Computed values

Sr2SiO4 [P21/m], (010) surface, 14.2 Å film by HSE06 => calculated electronic band gap 5.05 eV
Cd2 Hg1 S1 Se2 [P3m1], (11-20) face, 8.5-Å-thick slab by HISS => VBM depth below vacuum 6.48 eV
Mg1 Sb1 Zr1, (100) film, roughly 11 angstroms thick, using the ordered phase's crystallographic axes, outermost magnesium atoms replaced by cadmium by PBEsol => electron work function 4.10 eV
Mg13 Mn1 [C2/m], (010) face, 8.7-Å-thick slab by PBEsol (remark: not the ground state) => N(E) within ~0.2 eV of E<sub>F</sub> 0.601 states/eV per atom, largest local spin magnetic moment μ<sub>spin</sub> 3.317 Bohr magnetons
In1 Pd2 Y2, (100) film, roughly 8 angstroms thick by vdW-DF2 => calculated electronic band gap 0.00 eV
In6 Y1 Zn1 [P4/mmm], neutral Zn-on-Y antisite defect (Zn<sub>Y</sub>), 32-atom supercell by LDA => N(E) within ~0.4 eV of E<sub>F</sub> 0.491 states/eV per atom
Ag4 Ca5 Zn1 [P4/mmm], (110) face, 5.2-Å-thick slab by HSE06 (remark: doubtful: it includes the strain energy of another functional's geometry) => γ<sub>surf</sub> 0.58 J/m^2
K2InBiCl6 [R3], neutral K interstitial, 30-atom cell by MN15 => calculated maximum bandgap in the neighbourhood of the Fermi energy 2.206 eV, calculated energy gap between occupied and unoccupied states 0.000 eV, M<sub>tot</sub> per cell 1 Bohr magnetons, largest local spin magnetic moment μ<sub>spin</sub> 0.468 Bohr magnetons
Co1 S2 Ti6 [P31m], neutral Ti vacancy (V<sub>Ti</sub>) (11-fold site), 27-atom supercell by r2SCAN => mean outward displacement of first-shell atoms from the defect site -0.039 Å, largest atomic shift in the host crystal 0.204 Å
Cu2 In5 Sr1 [C2/m] by LDA => cell volume per atom 21.7 Å3/atom
Ge6 Lu4 Ru7 [Im-3m], neutral Ru-on-Lu antisite defect (Ru<sub>Lu</sub>), 34-atom supercell by HISS => N(E) within ~0.4 eV of E<sub>F</sub> 0.357 states/eV per atom
Au5Sn [R32], Bi substituting for Sn, 1 in 4 by r2SCAN => N(E) within ~0.4 eV of E<sub>F</sub> 0.283 states/eV per atom
Al1 Nb1 Ni2 [P4/mmm], (110) face, 5.9-Å-thick slab by optB88-vdW (remark: doubtful: it includes the strain energy of another functional's geometry) => γ<sub>surf</sub> 2.15 J/m^2
MgCu2O3 [Pmmn], (010) surface, 4.7 Å film by LDA+U (remark: doubtful: it includes the strain energy of another functional's geometry) => γ<sub>surf</sub> 1.77 J/m^2
Fe3CoNi, (11-20) film, about 7 Å thick, with Al for the outermost Fe by r2SCAN => calculated electronic band gap 0.00 eV
Mg2CdZn2Se5 [P1], neutral Zn-on-Se antisite (next to 1 Cd and 3 Mg), 30-atom cell by r2SCAN => calculated maximum bandgap in the neighbourhood of the Fermi energy 0.742 eV, calculated energy gap between occupied and unoccupied states 0.209 eV
Nb2 S5 Se1 W1 [Cm], sheet, 2-layer stack by HSE06+D3(BJ) (remark: doubtful) => electron work function 6.26 eV
Y2ZnSb4 [P-4m2], Bi substituting for Sb (site 3 of 3), 1 in 16 by N12 => N(E) within ~0.4 eV of E<sub>F</sub> 0.315 states/eV per atom
Cu2 Pb1 S2 Se1 [Cm] by PBEsol => N(E) within ~0.4 eV of E<sub>F</sub> 0.592 states/eV per atom
Al2 As3 Ga2 Sb1 [Cmm2] by r2SCAN+SOC => calculated maximum bandgap in the neighbourhood of the Fermi energy 0.714 eV, calculated energy gap between occupied and unoccupied states 0.714 eV
Co2 La4 Mg3 [P2/m], neutral Mg vacancy (V<sub>Mg</sub>) (10-fold site), 36-atom supercell by PBEsol => N(E) within ~0.4 eV of E<sub>F</sub> 0.965 states/eV per atom
Mg1 S3 Sr2 [P-3m1], (10-10) face, 7.0-Å-thick slab by r2SCAN+D3(BJ) => γ<sub>surf</sub> 1.01 J/m^2
Al2 Cu1 Pt1 Ru2 [Cmmm], (010) face, 12.6-Å-thick slab by HISS+SOC => electron work function 4.90 eV
1T-TiS<sub>2</sub>, S-site I (I<sub>S</sub>), 1/18 substitution by PET-OMat-S+D3(BJ) (machine-learned potential) => substitution energy 0.31 eV
MoRhCo2 [P3m1], (11-20) surface, 8.0 Å film by LDA => electron work function 4.22 eV
Cd2 In3 P3 Se3 Zn1 [Cm] by WC => harmonic average of the effective mass of holes over crystal directions 0.140 m₀, formation energy referenced to the R3m phases of CdInPSe and ZnInPSe -1.545 meV atom⁻¹
Ac1 La1 Se3 Te1 Tl2 [Pm] by SevenNet-l3i5 (machine-learned potential) => bulk elastic modulus 26 GPa
Ag1 W5 [Cmmm], (100) face, 9.1-Å-thick slab by HISS (remark: doubtful: it includes the strain energy of another functional's geometry) => γ<sub>surf</sub> 3.15 J/m^2
As2 K3 Na2 Rb1 [P3m1] by PET-OMat-S (machine-learned potential) => formation enthalpy -0.36 eV/atom
Hf1 S2 Sn1 Te2 [Cm], neutral Sn vacancy (V<sub>Sn</sub>) (next to 2 S and 4 Te), 36-atom simulation cell, with respect to the elemental phases by PET-MAD-S 1.6 (machine-learned potential) => ΔE<sub>f</sub> 1.91 eV
Ge1 Mo1 Zr1 [Pnma], (001) face, 8.3-Å-thick slab by HSE06 => calculated electronic band gap 0.00 eV
Pd9Ag2Sn [P4/mmm], In substituting for Sn, 1 in 4 by r2SCAN+D3(BJ)-ATM => N(E) within ~0.4 eV of E<sub>F</sub> 0.788 states/eV per atom